Simulation summary

AgP2 (P2_1/c), +2% biaxial strain in the (001) plane | GLLB-SC | calculated E_gap 0.86 eV
ordered ZnS0.25Se0.75 (P1), Cm order with 42% unlike pairs | r²SCAN | calculated E_gap 1.98 eV
Si2GeO6 (C2), -0.75% uniaxial strain along [100] | PBE0@PBE | calculated E_gap 7.29 eV
Ga3In2Sb5 (R3m) | GGA-PBEsol | calculated E_gap 0.00 eV [observed: Ga0.6In0.4Sb (alloy, F-43m): band gap 0.4 eV (polycrystal, 300 K, electrical and optical)]